Calculated properties

Calculations on cubic Y3AlN4 in Pm-3m with HSE06 yield a crystallographic density Dx of 5.441 g/cm³, a mean NN distance of 2.372 Å, a cell length a of 4.743 Å, an average distance from Y to its 6 nearest neighbors of 2.372 Å and an average distance from Al to its 6 nearest neighbors of 2.372 Å. Calculations on monoclinic AlTa2W5 in Pm with AM05 (remark: doubtful: it includes the strain energy of another functional's geometry) yield a ΔHf of 0.00 eV per atom. With PBEsol, we obtain for LaTiIr2Ga in I-4m2 a near-Fermi-level density of states (DOS, window half-width ≈ 0.2 eV) of 0.811 states/eV per atom. With PBEsol, we obtain for niobium substituting for tantalum (NbTa) (next to 5 Ru and 3 Ta) in trigonal Ta2Ru in P-3m1 (1 out of 24) a near-Fermi-level density of states (DOS, window half-width ≈ 0.4 eV) of 0.525 states/eV per atom. Calculations on a neutral gallium-on-arsenic antisite defect (GaAs) in trigonal Ga4NP2As in P3m1 (supercell of 32 atoms) with r2SCAN yield a near-Fermi-level density of states (DOS, window half-width ≈ 0.4 eV) of 0.066 states/eV per atom. Calculations on a neutral tellurium-on-mercury antisite defect (TeHg) (next to 2 Se and 2 Te) in monoclinic Hg2Zn4SeTe5 in Cm (36-site supercell, all Δμ = 0 relative to the elemental phases) with r2SCAN yield a ΔEf of 1.72 eV. Calculations on the (110) surface plane of tetragonal TiAu2Cu in P4/mmm (thickness t = 4.2 Å) with r2SCAN yield a surface energy per unit area of 1.37 J/m². Calculations on the (110) surface plane of tetragonal Ta2VFe in P4/mmm (thickness t = 4.3 Å) with MGGAC yield a near-Fermi-level density of states (DOS, window half-width ≈ 0.2 eV) of 0.714 states/eV per atom, a spin polarisation in the vicinity of the Fermi level of -34.14 % and a maximum site-projected spin moment of 1.736 Bohr magnetons.